Calculated properties

- tantalum nitride Ta5N6 (P63/mcm, hexagonal), C_i diffusion, in its equilibrium configuration C kicks out a host N atom and occupies its site: r2SCAN+rVV10 on rescaled r2SCAN geometries (remark: not checked against measurements; the real crystal is probably full of vacancies, unlike this ideal one) migration barrier for 3D diffusion without ZPE correction 3.65 eV, activation energy for three-dimensional migration including r2SCAN zero-point energy 3.61 eV
- monoclinic HfO2 (P21/c, monoclinic), tungsten–vacancy defect pair (W_Hf–V_O), 3-coordinate O site, mean O–Hf bond length 2.08 Å, spin-only moments 1 μB (charge +3) and 2 μB (charge +2): HSE06 (remark: the spin is unsure; the pair isn't bound at some charges; such values missed their lab check) reorganisation energy λ for q = +3, starting at the q = +2 equilibrium geometry 1.06 eV, dimensionless Huang–Rhys coupling constant S for the defect relaxing in charge state +3 from its charge +2 geometry 24, ħΩ (charge +3, +3/+2 configuration coordinate) 37 meV, reorganisation energy λ for q = +2, starting at the q = +3 equilibrium geometry 1.05 eV, dimensionless Huang–Rhys coupling constant S for the defect relaxing in charge state +2 from its charge +3 geometry 24, ħΩ (charge +2, +3/+2 configuration coordinate) 37 meV
- alpha-Al2O3, yttrium–vacancy defect pair (Y_Al–V_O), spin state with total moment 0 μB for defect charge +2 and 1 μB for defect charge +1, metastable form of the defect at charge +2: HISS (remark: this method missed its lab check) (2+/1+) level relative to the valence band maximum 3.95 eV, (2+/1+) level's depth below the conduction band minimum 5.50 eV
- quartz (SiO2) (P3221, trigonal), tin–vacancy defect pair (Sn_Si–V_Si), total magnetic moment 0 μB for q = 0 and 1 μB for q = -1: HISS (remark: a lower electronic state was found; the same atoms are lower as another defect; the carrier changes its orbital on the way; one vibration describes it poorly; such barriers missed their lab check, and real ones can be far lower) E_b (Marcus), electron capture, q = 0 0.14 eV, hole capture barrier E_b (classical, CCD, initial charge state q = -1) 0.11 eV, hole capture barrier from Marcus theory (initial charge state -1) 0.00 eV
- Ir(CH2CHCH2)(CO)3* → Ir(CH2CCH2)(CO)3* + H* on Ir(211) already carrying 7.7 × 10¹⁴ NH/cm², simulation cell of 1.82 nm² in the surface plane: rev-vdW-DF2 (remark: this method missed its lab check on clean surfaces' barriers; an adsorbed state may be short-lived; it may split as it lands; the barrier may be far too high, as the path may not begin at the reactant's lowest pose) intrinsic activation energy of the surface step, from the adsorbed reactant 0.59 eV
- Si(100)-2×1 slab with the dangling bond of every dimer atom saturated by one H, reaction Si-H* + SiH2(NHtBu)2 → Si-SiH2(NHtBu)* + tBuNH2 (ligand exchange on a hydrogen-ended surface), periodic cell with a 1.18 nm² cross section: r2SCAN+rVV10 (remark: crowded by its periodic images; the saddle may be that of another motion) ΔZPE (adsorbed reactants → transition state) 0.11 eV, ΔZPE (separated reactants → transition state) 0.11 eV
- the reaction Zn(iPr-amd)(C2H5)* → Zn(iPr-amd)* + C2H5* on Cu(111), iPr-amd: N,N'-diisopropylacetamidinate: rev-vdW-DF2 (remark: this method puts whole depositions too far uphill) reaction energy with each species adsorbed separately 0.00 eV
- transition state of the gas-phase ligand exchange Ni(CH2CHCH2)Cp + BCl3 → NiCpCl + BCl2CH2CHCH2, on the S = 1 surface: ωB97X-D3(BJ) imaginary-mode wavenumber (magnitude) 187 1/cm, net Hirshfeld charge on the first reactant moiety -0.05 e, net spin population on the first reactant fragment 1.93
- Pt (Fm-3m, cubic), substitutional Si on the Pt site at the 1/2⟨110⟩ 60° dislocation, 1/2⟨110⟩(111) slip system, dislocation line along ⟨110⟩, one defect every 8.3 Å along the dislocation: r2SCAN on PBEsol geometries (remark: this method missed its lab check in other metals) dislocation binding energy E_b (E_b > 0 means attraction) 1.07 eV
- tetragonal perovskite BaTiO3, substitutional silver on the barium site (Ag_Ba): r2SCAN (remark: the perfect host is probably unstable at 0 K) QTAIM charge of the Ag atom with the defect in the +1 charge state 1.14 e, QTAIM charge of the Ag atom with the defect in the -1 charge state 0.70 e
- gaseous Hf(OMe)4(PH3), name: tetramethoxo(phosphine)hafnium: binary-encounter-Bethe (BEB) theory on G0W0 levels//ωB97X-D3(BJ) (remark: not checked against measurements) electron-impact TICS at 70 eV 29.7 Å², electron-impact TICS at 100 eV 29.1 Å², electron-impact TICS at 200 eV 23.5 Å², electron-impact TICS at 500 eV 14.0 Å², electron-impact TICS at 1000 eV 8.51 Å²
- (001)-oriented anatase TiO2 after surface hydroxylation (4.7 × 10¹⁴ terminal OH groups/cm²), C atom (bonded to 3 H and C) of intact adsorbed BuOH, surface coverage 0.78 nm⁻²: r2SCAN ΔSCF on r2SCAN+rVV10 geometries (remark: not checked against measurements; the real surface's full reconstruction is left out) core-level C 1s binding-energy shift (relative to C bonded to 3 H and C in gaseous BuOH) -0.29 eV, initial-state part of the C 1s shift (relative to C bonded to 3 H and C in gaseous BuOH) 0.74 eV, final-state (screening) part of the C 1s shift (relative to C bonded to 3 H and C in gaseous BuOH) -1.03 eV
- CHF3 adsorbed on hydroxylated β-Ga2O3(010) with 5.8 terminal OH and 5.8 bridging OH per nm², adsorbed as the whole molecule, 0.73 per square nanometre: RPBE-D3//r2SCAN+rVV10 (remark: not checked against measurements) E_ads (negative for stable adsorption) -0.35 eV
- aluminum nitride AlN, boron–vacancy defect pair (B_Al–V_N), total magnetic moment 0 μB for q = +3 and 1 μB for q = +2: HISS (remark: this method missed its lab check) (3+/2+) level relative to the valence band maximum 1.85 eV, (3+/2+) level's depth below the conduction band minimum 4.76 eV
- oxidative addition reaction RuH2(PF3)3 + SiH2Cl2 → RuH3(SiHCl2)(PF3)3 in the gas phase: r2SCAN-D4//ωB97X-D3(BJ) (remark: the same calculation in ωB97M-V missed its lab check on transition metals' reaction enthalpies) enthalpy of reaction at 298 K -135.7 kJ mol⁻¹
- HfZrO4 (Pc), Ga on Hf's site next to a vacancy of O, on the O site with 2 Hf + 1 Zr neighbours at a mean 2.11 Å, net spin 1 μB at charge -2 and 0 μB at charge -3: r2SCAN (remark: it has rearranged away from the named sites; such energies were too low in their lab check) vertical defect-to-conduction-band transition energy, initial charge -3 0.87 eV
- thermal ALD of Rh on Rh(111) from Rh(EtCp)(CO)2, then chd, doses: 10 Pa for 2 s then 100 Pa for 10 s, with 5 s purges, chd: 1,3-cyclohexadiene: a mean-field microkinetic model on RPBE//rev-vdW-DF2 (worse than guessing on published processes) (remark: this model missed its lab check; the model has no sink for the precursor's carbon, so any that stays limits growth; unlimited, CVD-like growth from an endless supply of gas, with solid C favoured) net Rh GPC at 400 °C 110 atoms/nm²
- monoclinic ZrO2 (P21/c, monoclinic), substitutional molybdenum on the zirconium site (Mo_Zr), charge 0, spin 1, about C1 symmetry, nucleus: O with 1 Mo at 2.05 Å and 2 Zr at 2.06 to 2.13 Å, 2.05 Å from the atom with the most spin: HSE06 principal component of A(¹⁷O) with the smallest absolute value 2.13 MHz, intermediate-magnitude principal value of the ¹⁷O hyperfine tensor -4.32 MHz, largest-magnitude principal value of the ¹⁷O hyperfine tensor 7.23 MHz, core correction A_1c to the ¹⁷O Fermi-contact hyperfine coupling 2.63 MHz
- Nb substituting for Al at the Σ5 (310)[001] symmetric tilt grain boundary in CsCl-type RhAl, substituting for Al 1.3 Å from the boundary plane, one solute atom per 0.84 nm²: r2SCAN (remark: not checked against measurements) E_seg relative to a substitutional site in bulk RhAl (negative if bound) -0.39 eV
- zirconium silicide ZrSi2 (Cmcm, orthorhombic), Ta_i diffusion, lattice parameters ordered b > a > c: optB86b-vdW on r2SCAN geometries (remark: not checked against measurements) migration barrier E_m (∥ [100]) 2.01 eV, in-plane migration barrier, (010) plane 2.06 eV, upper-bound activation energy for migration in three dimensions 4.94 eV, solution energy at the highest saddle point, relative to bulk Ta 4.80 eV
- the reaction CCO* → C2* + O* on Mo(321) precovered with 18.9 O per nm², 1.11 nm² cell: rev-vdW-DF2 (remark: not checked against measurements; the surface itself rearranges; the layer rearranges into a lower form than its reference; an adsorbed state may be short-lived; the layer rearranges into a higher form than its reference, and a lower one may exist; the layer has a lower arrangement that the search missed; may include a further rebuilding of the surface) reaction energy with each species adsorbed separately 0.89 eV
- CoSi2(111) (bare, Si-Co-Si termination), Ga atom (bonded to 3 Cl, and to Co of the surface) of intact adsorbed GaCl3, surface coverage 0.91 nm⁻²: r2SCAN+rVV10 (remark: partly dissociated, with a bond stretched by over 18%; at best metastable, as a reacted form is lower) Ga-Cl bond length (min) 2.13 Å, max. Ga-Cl bond distance 2.51 Å, length of the Ga-Co bond to the substrate 2.30 Å, z coordinate relative to the highest non-hydrogen atom of the slab without adsorbate 1.8 Å
- CHCCHCHCC adsorbed on the ZrAl3(110) surface, D0₂₃ structure, Al-terminated: rev-vdW-DF2 sum of net atomic Bader charges over the adsorbate -4.66 e, ΔΦ upon adsorption (1 adsorbate per 1.47 nm²) -0.02 eV, highest harmonic wavenumber of the adsorbate 3023 1/cm
- amorphous In-Ga-Zn oxide (In:Ga:Zn = 1:2:1), O atom (bonded to 1 Ga and 2 Zn; to 1 In, 1 Ga and 2 Zn without the defect; 3.47 Å from the defect) at interstitial H (charge -1; as a hydroxyl; nearest metals In at 2.5 Å, Zn at 2.6 Å, In at 2.7 Å, In at 2.7 Å and Zn at 2.8 Å): HSE06 on r2SCAN geometries (remark: such values missed their lab check; a learned potential made the glass; it may ionize in a larger cell; metals trap two of the electrons, and in HSE06 such forms are almost never as stable as charge +1; includes a lasting rearrangement of the glass) ¹⁷O NMR quadrupolar coupling parameter C_Q -4.87 MHz